First-principles data

Compound  Symmetry  Case  Functional  Remark  Result
ZnCu2  I4/mmm  (001)-plane biaxial strain: +2%  revPBE  doubtful  E_strain 0.740 meV/atom
ordered Ge0.25Si0.75O2  P2/m  uniaxial strain ∥ [100]: +3%, transverse dimensions constant  PET-MAD-S 1.6 (machine-learned potential)  -  E_strain 8.496 meV/atom; uniaxial stress (+ tensile, − compressive) 10.71 GPa
Mg2TiSiO6  R3  +3% uniaxial strain along [0001], other dimensions held  DFT (LDA)  -  E_strain 7.856 meV/atom; uniaxial stress (+ tensile, − compressive) 8.712 GPa
ordered Sn0.5625Si0.4375  Cm  (001) in-plane biaxial strain of +3.6%, no out-of-plane cell relaxation  DFT-PBEsol  -  E_strain 26.52 meV/atom; mean in-plane normal stress in the tension-positive convention 3.953 GPa
high tridymite (silica)  -  (0001)-plane biaxial strain: -2.4%  Vashishta (force field)  -  E_strain 5.158 meV/atom; mean in-plane normal stress in the tension-positive convention -2.036 GPa
ordered Hg0.5Zn0.5Te  P-4m2  uniaxial strain ∥ [110]: -2.25%, transverse dimensions constant  DFT-PBEsol  -  E_strain 3.186 meV/atom; uniaxial stress (+ tensile, − compressive) -1.418 GPa
Ba2SrTi3O9  Cmmm  [100] axis strained uniaxially by -2.4%  SevenNet-l3i5 (machine-learned potential)  -  E_strain 6.052 meV/atom; uniaxial stress (+ tensile, − compressive) -6.348 GPa
PtCuSn2  P-3m1  (0001)-plane biaxial strain: -0.8%  DFT-PBEsol  doubtful  E_strain 1.495 meV/atom